DFT results

Pd₂Th (I4/mmm) / r2SCAN / volume: 20.9 Å³ per atom